DFT results

HSE06 ΔSCF run on pseudomorphic Si₀.₅Ge₀.₅/Si(001), Ge atom (bonded to 4 Si at 2.40 to 2.60 Å; 2.2 Å from the defect's centre; 0.9 Å into the Si0.5Ge0.5 from the interface) at a Si vacancy (charge -2; 2.1 Å into the Si0.5Ge0.5 from the interface) in a stack (remark: atoms' shifts narrowly missed their lab check; one small model of the interface) finished: core-level Ge 2p binding-energy shift (relative to the mean line inside the Si0.5Ge0.5 without the defect) = -0.83 eV
ωB97M(2) with measured sublimation enthalpies and rev-vdW-DF2's formation energy of the solid run on reaction 5 AlH3(N(CH3)3)(g) + Ni(CH2CHCH2)2(g) → NiAl3(s) + 2 AlH2(CH2CHCH2)(g) + 5 N(CH3)3(g) + 11/2 H2(g) (remark: the same calculation in ωB97M-V missed its lab check) finished: reaction enthalpy at 298 K = 1.13 eV
r2SCAN-D4//rev-vdW-DF2 run on solid Mg2(C8H11N2)2(tBu)2 (C8H11N2 has SMILES CC(C)N=Cc1ccc[n-]1), molecular crystal, space group P-1, 1 formula unit per primitive cell (remark: the same calculation in rev-vdW-DF2 missed its lab check on differences between like compounds; melting and decomposition are ignored; this method overstates metal-organics' vapor pressures, on average over tenfold) finished: log10 of the vapor pressure in Pa (25 °C) = -5.8, log10 of the vapor pressure in Pa (125 °C) = 0.5, log10 of the vapor pressure in Pa (175 °C) = 2.6, log10 of the vapor pressure in Pa (225 °C) = 4.3, sublimation temperature at a vapor pressure of 1 Torr = 436 K
HSE06 + one-dimensional multiphonon theory run on corundum (Al₂O₃), sodium-on-aluminum substitution (Na(Al)), net spin 3 μB at charge +1 and 2 μB at charge 0 (remark: the spin is unsure; the carrier changes its orbital on the way; from an extrapolated curve; such values missed their lab check badly, and real capture can be far faster) finished: direct multiphonon capture cross-section at 300 K (hole capture at charge 0) = 7.7e-16 cm², direct multiphonon capture cross-section at 150 K (hole capture at charge 0) = 1e-15 cm², direct multiphonon capture cross-section at 450 K (hole capture at charge 0) = 6.8e-16 cm², direct multiphonon capture coefficient at 300 K (hole capture at charge 0) = 6.2e-09 cm³/s, activation energy of the capture cross-section near 300 K (hole capture at charge 0) = -0.01 eV
r2SCAN+rVV10 run on Zr(NMe2)4 adsorbed on bare bixbyite In2O3(111), coverage 0.56 per nm², intact finished: shortest bond from adsorbate N to surface In = 2.29 Å, shortest bond from adsorbate Zr to surface O = 2.22 Å, largest change in Zr-N bond length on adsorption = 0.189 Å, largest change in C-N bond length on adsorption = 0.021 Å, largest change in C-H bond length on adsorption = 0.010 Å
hybrid DFT (HSE06) run on B on Si's site with added H near the interface of SiO2 on Si0.75Ge0.25(001) strained to Si, 3.5 Å into the Si0.75Ge0.25 from interface 1 (remark: one site in one model; its depth differs with its charge) finished: net spin moment (charge state -2) = 0.00 μB
RPBE//rev-vdW-DF2 run on the reaction CHC(C)NCCHN* → CHC(C)N* + CCHN* on Co/Si-terminated CoSi2(110) (remark: not checked against measurements) finished: reaction energy (each species adsorbed separately) = -1.08 eV
DFT (r2SCAN) run on amorphous In-Ga-Zn-O (In:Ga:Zn = 1:3:6), O atom (bonded to 1 Ga and 3 Zn; 3.83 Å from the defect) at an O vacancy (charge +2; the missing O was bonded to 1 Ga and 2 Zn; nearest metals Zn at 2.3 Å, Zn at 2.4 Å, Zn at 2.9 Å, Ga at 3.0 Å and Ga at 3.1 Å) (remark: such values missed their lab check; a learned potential made the glass; includes a lasting rearrangement of the glass) finished: quadrupole coupling C_Q of ¹⁷O = -4.57 MHz, field-gradient asymmetry η = 0.61